- corundum divanadium trioxide, under uniaxial strain of +1.2% in the [0001] direction: GGA-PBEsol lattice constant a 4.752 Å, lattice constant c 14.40 Å, density 5.302 g/cm³, mean distance to the nearest neighbour 1.951 Å, shortest distance from O to its first shell of neighbours 1.951 Å, longest distance from O to its first shell of neighbours 2.013 Å [expt.: unstrained V2O3 (R-3c): density = 4.87 g/cm³ (293 K); unstrained V2O3 (corundum, R-3c): a = 4.952, c = 14.003 Å (single crystal, metallic phase)]
- TaIrCo2 [No. 123], 10 GPa: GGA-PBEsol lattice constant a 3.686 Å, lattice constant c 3.622 Å, density 16.57 g/cm³, mean distance to the nearest neighbour 2.584 Å, shortest distance from Co to its first shell of neighbours 2.584 Å, longest distance from Co to its first shell of neighbours 2.606 Å
- Sc2InAl2N5 [No. 166], under uniaxial strain of -1% in the [0001] direction: GGA-PBEsol lattice constant a 3.095 Å, lattice constant c 37.18 Å, density 5.310 g/cm³, mean distance to the nearest neighbour 2.153 Å, shortest distance from Sc to its first shell of neighbours 2.184 Å, longest distance from Sc to its first shell of neighbours 2.208 Å
- Sr3Mn2MoO9 [No. 194]: PBE+U lattice constant a 5.648 Å, lattice constant c 14.09 Å
- Cs [Im-3m], -3% biaxial strain in the (111) plane: GGA-PBEsol lattice constant a 5.945 Å, density 2.106 g/cm³, mean distance to the nearest neighbour 5.080 Å, shortest distance from Cs to its first shell of neighbours 5.080 Å, longest distance from Cs to its first shell of neighbours 5.348 Å, strain normal to the (111) plane 2.815 % [expt.: unstrained Cs (Im-3m): density = 1.9 g/cm³; unstrained Cs (bcc, Im-3m): a = 6.16 Å (293 K)]
- LiCr3O8 [Pnnm], -1% uniaxial strain along [001]: r²SCAN (remark: not the ground state) lattice constant a 6.251 Å, lattice constant b 8.231 Å, lattice constant c 5.393 Å, density 3.482 g/cm³, mean distance to the nearest neighbour 1.690 Å, shortest distance from Cr to its first shell of neighbours 1.572 Å
- TiMoSTe3 [No. 156], under uniaxial strain of -0.75% in the [0001] direction: rev-vdW-DF2 lattice constant a 3.547 Å, lattice constant c 13.40 Å, density 6.354 g/cm³, mean distance to the nearest neighbour 2.646 Å, shortest distance from S to its first shell of neighbours 2.420 Å, longest distance from S to its first shell of neighbours 2.420 Å
- CuGaSe2 [P63/mmc]: GGA-PBEsol lattice constant a 3.789 Å, lattice constant c 14.48 Å, density 5.373 g/cm³, mean distance to the nearest neighbour 2.330 Å, shortest distance from Ga to its first shell of neighbours 2.584 Å, longest distance from Ga to its first shell of neighbours 2.584 Å [expt.: CuGaSe2 (chalcopyrite, I-42d): density = 5.45 g/cm³]
- WMoS2Se2 [No. 8]: PBE+D3(BJ) lattice constant a 12.63 Å, lattice constant b 3.222 Å, lattice constant c 5.573 Å, density 7.448 g/cm³, mean distance to the nearest neighbour 2.442 Å, β of the conventional cell 99.27 °
- WO3 (tungstia) [No. 129], -2% biaxial strain parallel to (001): GGA-PBEsol lattice constant a 5.231 Å, lattice constant c 3.994 Å, density 7.046 g/cm³, mean distance to the nearest neighbour 1.816 Å, shortest distance from O to its first shell of neighbours 1.756 Å, longest distance from O to its first shell of neighbours 1.876 Å [expt.: unstrained WO3 (P21/c): density = 7.16 g/cm³ (specific gravity); unstrained WO3 (tetragonal, P4/nmm): a = 5.25, c = 3.915 Å (above 700 °C)]
- SnGe [No. 44], +1% biaxial strain parallel to (001): GGA-PBE lattice constant a 4.431 Å, lattice constant b 13.24 Å, lattice constant c 6.167 Å, density 5.268 g/cm³, mean distance to the nearest neighbour 2.607 Å, shortest distance from Sn to its first shell of neighbours 2.697 Å
- GaAlO3 [R3c], at 10 GPa: GGA-PBEsol lattice constant a 4.828 Å, lattice constant c 12.99 Å, density 5.497 g/cm³, mean distance to the nearest neighbour 1.859 Å, shortest distance from Ga to its first shell of neighbours 1.892 Å, longest distance from Ga to its first shell of neighbours 2.068 Å
- AgFeOSe [No. 160]: GGA-PBE lattice constant a 3.217 Å, lattice constant c 20.29 Å, density 7.084 g/cm³, mean distance to the nearest neighbour 2.338 Å
- HfPtSe2Te2 [Pm], -1.5% biaxial strain in the (100) plane: PBE+D3(BJ) lattice constant a 6.247 Å, lattice constant b 3.777 Å, lattice constant c 6.127 Å, density 9.041 g/cm³, mean distance to the nearest neighbour 2.619 Å, shortest distance from Pt to its first shell of neighbours 2.600 Å
- Bi3V3N8 [No. 6]: GGA-PBE lattice constant a 7.850 Å, lattice constant b 3.385 Å, lattice constant c 9.391 Å, density 6.305 g/cm³, mean distance to the nearest neighbour 1.942 Å, β of the conventional cell 109.7 °
- Hg2SSe [P3m1]: GGA-PBEsol lattice constant a 4.254 Å, lattice constant c 6.963 Å, density 7.794 g/cm³, mean distance to the nearest neighbour 2.580 Å, shortest distance from Hg to its first shell of neighbours 2.553 Å, longest distance from Hg to its first shell of neighbours 2.670 Å
- PbMgFeH6 [F-43m], at 12 GPa: GGA-PBEsol lattice constant a 6.576 Å, density 6.853 g/cm³, mean distance to the nearest neighbour 1.748 Å, shortest distance from H to its first shell of neighbours 1.583 Å, longest distance from H to its first shell of neighbours 1.583 Å, change in volume -13.22 %
- Gd2GaSbO7 [No. 74]: PBE+U lattice constant a 7.281 Å, lattice constant b 7.426 Å, lattice constant c 10.38 Å
- Ta3Si5 [No. 123]: r²SCAN lattice constant a 4.020 Å, lattice constant c 7.390 Å, density 9.500 g/cm³, mean distance to the nearest neighbour 2.720 Å, shortest distance from Ta to its first shell of neighbours 2.710 Å, longest distance from Ta to its first shell of neighbours 2.843 Å
- Ru2Rh [No. 15], under uniaxial strain of +2.4% in the [001] direction: r²SCAN lattice constant a 8.145 Å, lattice constant b 4.669 Å, lattice constant c 5.198 Å, density 12.30 g/cm³, mean distance to the nearest neighbour 2.634 Å, shortest distance from Ru to its first shell of neighbours 2.634 Å
- Cs2LiSbI6 [No. 225]: GGA-PBEsol lattice constant a 11.79 Å, density 4.684 g/cm³, mean distance to the nearest neighbour 3.171 Å, shortest distance from Cs to its first shell of neighbours 4.169 Å, longest distance from Cs to its first shell of neighbours 4.169 Å
- TiSnS3Te [No. 156], +1% biaxial strain parallel to (0001): PBE+D3(BJ) lattice constant a 3.642 Å, lattice constant c 11.88 Å, density 4.747 g/cm³, mean distance to the nearest neighbour 2.558 Å, shortest distance from Sn to its first shell of neighbours 2.575 Å, longest distance from Sn to its first shell of neighbours 2.579 Å
- Ca2Ag3Ga3 [No. 6]: GGA-PBE lattice constant a 5.938 Å, lattice constant b 4.481 Å, lattice constant c 7.105 Å, density 5.918 g/cm³, mean distance to the nearest neighbour 2.873 Å, β of the conventional cell 114.6 °
- ZnSnPAs [No. 24], -2% biaxial strain parallel to (001): GGA-PBE lattice constant a 5.684 Å, lattice constant b 5.713 Å, lattice constant c 11.92 Å, density 4.978 g/cm³, mean distance to the nearest neighbour 2.449 Å, shortest distance from As to its first shell of neighbours 2.477 Å